Simulation summary

* SnTiS3Se (space group P3m1), neutral Sn_i center, 24-atom supercell, referenced to the pure elements: PET-OMat-S+D3(BJ) (machine-learned potential) ΔEf 0.32 eV